DFT results

* rock salt Al0.83Sc0.17N with Y on 12.5% of the cation sites, stress-free, one quasi-random Al34Sc8Y6N48 cell: r2SCAN+rVV10 effective coordination number of aluminum 5.5, mean Al bond length 2.058 Å, effective coordination number of scandium 5.8, mean Sc bond length 2.178 Å, effective coordination number of yttrium 5.8, mean Y bond length 2.275 Å
* B3 (zinc blende) Al0.75Sc0.25N containing 12.5 at.% substitutional Zn (cation-site basis) and 4.17% compensating V_N (N-site basis), stress-free, one quasi-random Al30Sc12Zn6N46 cell: r2SCAN+rVV10 effective coordination number of aluminum 3.9, mean Al bond length 1.900 Å, effective coordination number of scandium 3.9, mean Sc bond length 2.067 Å, effective coordination number of zinc 3.2, mean Zn bond length 1.960 Å
* P21/c HfO2 with 12.5% of the cations replaced by Al, charge-balanced by O vacancies at 3.12% site concentration, clamped to the polar phase's (001) plane at +2% biaxial strain, in its own lowest orientation, one quasi-random Hf28Al4O62 cell: r2SCAN+rVV10 effective coordination number of aluminum 4.8, mean Al bond length 1.883 Å, effective coordination number of hafnium 6.4, mean Hf bond length 2.115 Å, effective coordination number of oxygen 3.2, mean O bond length 2.083 Å
* Ga-doped layered hexagonal Al0.75Sc0.25N (8.33% of cation sites, layers held flat), clamped to the wurtzite phase's (0001) plane at +3% biaxial strain, one quasi-random Al32Sc12Ga4N48 cell: r2SCAN+rVV10 effective coordination number of aluminum 4.1, mean Al bond length 1.923 Å, effective coordination number of gallium 3.9, mean Ga bond length 1.946 Å, effective coordination number of scandium 4.7, mean Sc bond length 2.081 Å
* wurtzite AlN with Sc on 8.33% of the cation sites, (0001) film at -1% biaxial strain, one quasi-random Al44Sc4N48 cell: r2SCAN+rVV10 effective coordination number of aluminum 4.0, mean Al bond length 1.885 Å, effective coordination number of scandium 4.0, mean Sc bond length 2.045 Å, effective coordination number of nitrogen 3.9, mean N bond length 1.893 Å
* ZrO2:Al (Pca2₁, 6.25% cation-site substitution, 1.56% of O sites vacant for charge balance), (001) film at -3% biaxial strain, one quasi-random Zr30Al2O63 cell: r2SCAN+rVV10 effective coordination number of aluminum 5.3, mean Al bond length 1.904 Å, effective coordination number of zirconium 6.7, mean Zr bond length 2.120 Å, effective coordination number of oxygen 3.3, mean O bond length 2.102 Å
* polar o-Hf0.5Zr0.5O2 co-doped on the cation sublattice with Al (6.25%) and Ta (6.25%), stress-free, one quasi-random Hf14Zr14Al2Ta2O64 cell: r2SCAN+rVV10 effective coordination number of aluminum 5.7, mean Al bond length 1.963 Å, effective coordination number of hafnium 6.6, mean Hf bond length 2.123 Å, effective coordination number of zirconium 6.6, mean Zr bond length 2.139 Å
* non-polar orthorhombic HfO2 (space group Pbcn) co-doped with 3.12 cat.% Al and 3.12 cat.% Ta, stress-free, one quasi-random Hf30AlTaO64 cell: r2SCAN+rVV10 effective coordination number of aluminum 5.9, mean Al bond length 1.957 Å, effective coordination number of hafnium 5.8, mean Hf bond length 2.079 Å, effective coordination number of tantalum 5.8, mean Ta bond length 1.985 Å
* Gd-doped rocksalt Al0.83Sc0.17N with 16.7% of the cation sites substituted, stress-free, one quasi-random Al32Sc8Gd8N48 cell: r2SCAN+rVV10 effective coordination number of aluminum 5.3, mean Al bond length 2.057 Å, effective coordination number of scandium 5.7, mean Sc bond length 2.194 Å, effective coordination number of gadolinium 5.8, mean Gd bond length 2.329 Å
* antipolar orthorhombic (Pbca) Hf0.5Zr0.5O2 with Al on 6.25% of the cation sites and compensating vacancies on 1.56% of the O sites, clamped to the polar phase's (111) plane at -3% biaxial strain, in its own lowest orientation, one quasi-random Hf15Zr15Al2O63 cell: r2SCAN+rVV10 effective coordination number of aluminum 5.3, mean Al bond length 1.909 Å, effective coordination number of hafnium 6.8, mean Hf bond length 2.112 Å, effective coordination number of zirconium 6.7, mean Zr bond length 2.123 Å
* layered hexagonal (held flat) AlN with Ca on 4.17% of the cation sites and V on 2.08% of the cation sites, stress-free, one quasi-random Al45Ca2VN48 cell: r2SCAN+rVV10 effective coordination number of aluminum 4.6, mean Al bond length 1.950 Å, effective coordination number of calcium 5.0, mean Ca bond length 2.199 Å, effective coordination number of vanadium 4.4, mean V bond length 1.883 Å